Simulation summary

Within PBE, a 2D form of WSeTe (both in-plane lattice constants changed by +0.8%) (remark: without LO-TO splitting) is found to have a highest optical phonon frequency at Γ of 271 1/cm. Within WC, a sheet of PbO (remark: without LO-TO splitting) is found to have a highest optical phonon frequency at Γ of 481 1/cm.